At the r2SCAN level, BaBiO$_3$ (space group R3, rhombohedral) shows a net moment of 0.0 μB per atom. According to r2SCAN, TlSbO$_3$ (space group R-3, rhombohedral) has a net moment of 0.0 μB per atom. At the r2SCAN level, CaNi$_4$C (space group Cmcm, orthorhombic) shows a net moment of 0.0 μB per atom. According to r2SCAN, Cu$_8$Au$_2$Si (space group C2/m, monoclinic) has a net moment of 0.0 μB per atom. According to r2SCAN, Sc16Co24Ir7Pd (space group C2/m) has a net moment of 0.0 μB per atom. According to r2SCAN+rVV10, Cu$_3$Ga (space group P6$_3$/mmc, hexagonal) has a net moment of 0.0 μB per atom. At the r2SCAN+rVV10 level, Bi$_2$MoO$_4$(TeO$_3$)$_2$ (space group C2/c, monoclinic) shows a net moment of 0.0 μB per atom. According to r2SCAN+rVV10, Sc$_3$GeTe$_2$ (space group Immm, orthorhombic) has a net moment of 0.0 μB per atom. At the r2SCAN level, SnNbO$_4$ (space group C2/c, monoclinic) shows a net moment of 0.0 μB per atom. According to r2SCAN, MnAu$_8$ (space group I4/mmm, tetragonal) has a net moment of 0.0 μB per atom. According to r2SCAN+rVV10, MgSb$_2$ (space group Immm, orthorhombic) has a net moment of 0.0 μB per atom. According to r2SCAN, LaScTeO$_6$ (space group P-31c, trigonal) has a net moment of 0.0 μB per atom. According to r2SCAN, MnPd$_6$Sb (space group P4/mmm, tetragonal) has a net moment of 0.0 μB per atom. According to r2SCAN, Pt3Si (space group Pnma) has a net moment of 0.0 μB per atom. According to r2SCAN, Ca$_6$ZrS$_8$ (space group Fm-3m, cubic) has a net moment of 0.0 μB per atom. At the HSE06 level, Nd$_2$W$_3$O$_{12}$ (space group C2/c, monoclinic) (remark: 4f moments left out) shows a net moment of 0.0 μB per atom. At the r2SCAN0 level, TcSi$_7$O$_{16}$ (space group P1, triclinic) (remark: the magnetic order is undecided) shows a net moment of 0.1 μB per atom. At the r2SCAN level, Mg5Rh6Ge (space group Immm) shows a net moment of 0.0 μB per atom. At the r2SCAN level, Li2Ga3SbO8 (space group P4332) shows a net moment of 0.0 μB per atom. According to r2SCAN, Sc2Ge2O7 (space group P21/c) has a net moment of 0.0 μB per atom. According to r2SCAN, Ba$_{24}$Sc$_{23}$InO$_{60}$ (space group Pm, monoclinic) has a net moment of 0.0 μB per atom. At the r2SCAN level, FeP4 (space group C2221) shows a net moment of 0.0 μB per atom. At the PBEsol level, CrZr$_{31}$N$_{32}$ (space group Pm-3m, cubic) (remark: the magnetic order is undecided) shows a net moment of 0.0 μB per atom. According to r2SCAN, Ca$_4$AuZn$_3$ (space group P4/mmm, tetragonal) has a net moment of 0.0 μB per atom. According to r2SCAN, Nb2FeB2 (space group P4/mbm) has a net moment of 0.0 μB per atom. At the r2SCAN+rVV10 level, Ca2HgSe3 (space group Cc) shows a net moment of 0.0 μB per atom. At the r2SCAN level, TbNi4Cu (space group P-6m2) (remark: 4f moments left out) shows a net moment of 0.2 μB per atom. At the HSEsol level, Ga$_8$Al$_7$BiAs$_8$P$_8$ (space group P1, triclinic) shows a net moment of 0.0 μB per atom. At the r2SCAN+rVV10 level, Tl$_2$Mg(CO$_3$)$_2$ (space group R-3, rhombohedral) shows a net moment of 0.0 μB per atom. According to r2SCAN, CoRu$_3$Sn (space group Cm, monoclinic) (remark: the magnetic order is undecided) has a net moment of 0.0 μB per atom. According to r2SCAN+rVV10, cubic Laves phase CaRh$_2$ (remark: the magnetic order is undecided) has a net moment of 0.1 μB per atom. According to r2SCAN, Zr10Al6O (space group P-31m) has a net moment of 0.0 μB per atom.